Within r²SCAN+rVV10, ordered Hg0.8Cd0.2Te(10-11) (P3m1, #156) (Hg-terminated, with Hg, Te, Te, Hg, Hg, Te, Te, Hg and Cd beneath and, on the other side, Te-terminated, with Te, Hg, Hg, Te, Te and Cd beneath) is found to have a mean E_surf of 0.40 J/m2 and a mean direction-averaged surface stress (tensile positive) of 0.0 N/m.
The (100) surface of La2RuPd3Ge4 (P-4m2) (ending in LaRuPdGe2 over LaPd2Ge2 and, on the other side, ending in LaPd2Ge2 over LaRuPdGe2) was studied in r2SCAN, where its mean E_surf equals 1.25 J/m2 and its mean direction-averaged surface stress (tensile positive) equals 2.2 N/m.
The (101) surface of MnCrGeO6 (P42nm) (ending in O over Ge, O, O and Mn and, on the other side, ending in O over Cr, O, O and Mn) was studied in r²SCAN+U, where its mean E_surf equals 1.28 J/m2, its filled surface-state level above Ev equals 0.35 eV and its mean direction-averaged surface stress (tensile positive) equals -0.7 N/m.
Within r2SCAN, LaTiAsO2(001) (Cmcm, #63) (terminated by half a layer of O, with Ti beneath and, on the other side, terminated by half a layer of O, with LaAs beneath) is found to have a mean E_surf of 1.21 J/m2 and a mean direction-averaged surface stress (tensile positive) of 0.7 N/m.
La2MnVO6(001) (P21/c, #14) (terminated by 2 O, with MnV beneath and, on the other side, La2O2-terminated, with 2 O beneath) was studied in r²SCAN+U, where its mean E_surf equals 1.29 J/m2, its filled surface-state level above Ev equals 0.17 eV and its mean direction-averaged surface stress (tensile positive) equals 0.8 N/m.
The (11-20) surface of MnFe3Si4 (R3) (ending in Si over FeSi and, on the other side, ending in Si over MnSi) was studied in r2SCAN, where its mean E_surf equals 1.98 J/m2 and its mean direction-averaged surface stress (tensile positive) equals 1.4 N/m.
Within r2SCAN, the (001) surface plane of simmonsite (Na2LiAlF6) (F-terminated, with 2 Na beneath and, on the other side, terminated by 2 F, with LiAl beneath) is found to have a mean E_surf of 0.70 J/m2, a filled surface-state level above Ev of 0.88 eV and a mean direction-averaged surface stress (tensile positive) of 0.5 N/m.
Within r²SCAN+rVV10, the (11-20) surface of Zr5Te6 (P-3m1) (ending in Zr2Te4 (out of Zr3Te6) over Zr and, on the other side, ending in ZrTe2 (out of Zr3Te6) over Zr) is found to have a mean E_surf of 1.02 J/m2 and a mean direction-averaged surface stress (tensile positive) of 0.6 N/m.
MAX-phase Zr2InN(0001) (Zr-terminated, with N beneath and, on the other side, In-terminated, with Zr beneath) was studied in r2SCAN, where its mean E_surf equals 1.86 J/m2 and its mean direction-averaged surface stress (tensile positive) equals 1.7 N/m.
Within r2SCAN, Fe3Al13(11-20) (R3c, #161) (terminated by 2 Al, with Fe beneath and, on the other side, terminated by 4 Al, with 2 Al beneath) is found to have a mean E_surf of 1.62 J/m2 and a mean direction-averaged surface stress (tensile positive) of 2.7 N/m.
Ag2ZnF5(100) (Cc, #9) (terminated by half a layer of F, with Ag beneath) was studied in r2SCAN, where its mean E_surf equals 0.39 J/m2 and its mean direction-averaged surface stress (tensile positive) equals 0.0 N/m.
EuRhSi3(001) (I4mm, #107) (Rh-terminated, with 2 Si beneath and, on the other side, Eu-terminated, with Si beneath) was studied in r2SCAN, where its mean E_surf equals 1.49 J/m2 and its mean direction-averaged surface stress (tensile positive) equals 1.3 N/m.